First-principles data

Calculations on AlAgSr2 in Fm-3m with PBEsol yield a density of states within about 0.2 eV of the Fermi level of 0.788 states/eV per atom, a mean Fermi velocity of 4.266 10⁵ m/s, a shear modulus (Hill average) of 15.22 GPa, a Young's modulus (Hill average) of 39.49 GPa, an elastic constant C11 of 41.60 GPa and an elastic constant C12 of 27.98 GPa.
With r2SCAN, we obtain for Sn3PdLa2 in Cm a density of states within about 0.2 eV of the Fermi level of 0.548 states/eV per atom, a Drude plasma energy (mean over directions) of 1.828 eV and a resistivity times mean free path, ρλ (mean over directions) of 42.83 10⁻¹⁶ Ω m².
Calculations on AlTaTiC in P63mc with HISS+SOC yield a density of states within about 0.2 eV of the Fermi level of 0.256 states/eV per atom.
Calculations on WC-type NbN in P-6m2 with SOGGA yield a density of states within about 0.2 eV of the Fermi level of 0.123 states/eV per atom.
Calculations on IrNbTaHf in F-43m with HSE06 yield a density of states within about 0.2 eV of the Fermi level of 0.792 states/eV per atom and a mean Fermi velocity of 3.584 10⁵ m/s.
With PBEsol, we obtain for ZnAgY4 in P4/mmm a density of states within about 0.2 eV of the Fermi level of 1.422 states/eV per atom, a shear modulus (Hill average) of 27.93 GPa, a Young's modulus (Hill average) of 71.62 GPa, an elastic constant C11 of 79.44 GPa, an elastic constant C12 of 43.13 GPa and an elastic constant C13 of 41.90 GPa.
With HSE06, we obtain for La2RhCuC in P4/mmm (on the lattice of La2RhAuC) a density of states within about 0.2 eV of the Fermi level of 0.356 states/eV per atom.
With rVV10, we obtain for NbMoS2Se2 in P-6m2 a density of states within about 0.2 eV of the Fermi level of 0.611 states/eV per atom, a shear modulus (Hill average) of 26.54 GPa, a Young's modulus (Hill average) of 67.92 GPa, an elastic constant C11 of 162.9 GPa, an elastic constant C12 of 49.33 GPa and an elastic constant C13 of 13.51 GPa.
Calculations on Sc3Ru2Zn in P4/mmm with PBEsol yield a density of states within about 0.2 eV of the Fermi level of 0.630 states/eV per atom, a shear modulus (Hill average) of 50.55 GPa, a Young's modulus (Hill average) of 132.8 GPa, an elastic constant C11 of 206.2 GPa, an elastic constant C12 of 90.67 GPa and an elastic constant C13 of 83.88 GPa.
Calculations on AgRhTi in C2/c with PBEsol yield a density of states within about 0.2 eV of the Fermi level of 0.517 states/eV per atom, a shear modulus (Hill average) of 41.86 GPa, a Young's modulus (Hill average) of 116.5 GPa, a Poisson's ratio (Hill average) of 0.392, a longitudinal speed of sound in a polycrystal of 4.987 km/s and a transverse speed of sound in a polycrystal of 2.106 km/s.
With HSE06, we obtain for GaIn3PSb3 in R3m a density of states within about 0.2 eV of the Fermi level of 0.021 states/eV per atom.
Calculations on InAgScY in F-43m with PBEsol yield a density of states within about 0.2 eV of the Fermi level of 0.970 states/eV per atom, a mean Fermi velocity of 2.188 10⁵ m/s, a shear modulus (Hill average) of 29.94 GPa, a Young's modulus (Hill average) of 79.45 GPa, an elastic constant C11 of 101.5 GPa and an elastic constant C12 of 63.90 GPa.
With HSE06, we obtain for L12 PtPd3 in Pm-3m (-3% biaxial strain in the (001) plane, other dimensions held) a density of states within about 0.2 eV of the Fermi level of 1.287 states/eV per atom, an energy relative to the unstrained cell of 38.71 meV/atom and a mean in-plane stress, positive in tension of -14.92 GPa.
Calculations on SnSi2CGe2 in I-4m2 with PBEsol (remark: doubtful) yield a density of states within about 0.2 eV of the Fermi level of 0.349 states/eV per atom.
Calculations on Pb3HgSe4 in P4/mmm with WC yield a density of states within about 0.2 eV of the Fermi level of 0.170 states/eV per atom.
Calculations on La3ZnO in Pm-3m (keeping the MgLa3O lattice) with HSE12s (remark: doubtful) yield a density of states within about 0.2 eV of the Fermi level of 0.604 states/eV per atom.